Simulation summary

Task: estimate the LDA on r2SCAN+rVV10 geometries result for an unsupported 5-cation-layer HfO₂ (101) slab cleaved from the tetragonal P42/nmc phase (indexing cell: 3.6 × 3.6 × 5.2 Å, surface substitution: 3 O by 2 N, substitutions per face: 1 per 45 Å² cell) (remark: not checked against measurements; it may have no barrier to the lower form; only metastable).
Answer: specific surface energy (mean of both faces, relative to the crystal and free NH3 and H2O at 0 K) 3.3 J m-2, energy with respect to the bulk monoclinic (P21/c) phase and isolated NH₃ and H₂O molecules at 0 K 1038.4 meV per cation, reaction energy ΔE of the bare slab with NH₃, giving off H₂O, per 3 O removed and 2 N incorporated (ΔE < 0 favourable) 5.117 eV and magnitude of the vacuum-level offset between the two faces 0.00 eV

Q: What does r2SCAN-D4//PBE0-D3(BJ) give for the gas-phase reaction Ir(hfac)(chd) + H2 → IrH(chd) + Hhfac (chd: 1,3-cyclohexadiene, hfac: hexafluoroacetylacetonato) (remark: not checked against measurements; the saddle lies below the separated products; oxidative addition wasn't searched)?
A: The ΔH^‡ at 298 K for one step, referenced to isolated reactants is 84.9 kJ mol⁻¹.

Q: What does rev-vdW-DF2 on r2SCAN+rVV10 geometries give for one H2 molecule in amorphous Al2SiO5 (at one cell's bottleneck, in a ring of 4 Al, 4 Si and 8 O atoms, centred 1.62 Å from the nearest atom of the undisturbed glass, closest contact H to O 1.94 Å) (remark: not checked against measurements; a learned potential made the glass)?
A: The permeation barrier (highest point on the lowest-barrier path through the glass, relative to the free gas) is 1.34 eV and the ETS − E_min for diffusion (TS: highest point of the easiest path through the glass, min: lowest-energy site) is 1.44 eV.

Task: estimate the DFT-PBEsol result for tetragonal Nb₅Ge₃ (r2SCAN-optimized geometry).
Answer: ⟨vF⟩ 3.48 ×10⁵ m/s